First-principles data

crystal	method	S(products) − S(reactants) at 298 K and 1 bar [J/(mol K)]	reaction zero-point energy change ΔE_ZPE [kJ/mol]
exchange reaction Rh(CH2CHCH2)(CO)2(g) + AlCl3(g) → RhCl(CO)2(g) + Al(CH2CHCH2)Cl2(g)	ωB97X-D3(BJ)	35.5	-2.8
the gas-phase ligand exchange MoCl4 + BH3 → MoHCl3 + BH2Cl	ωB97X-D3(BJ)	26.9	1.2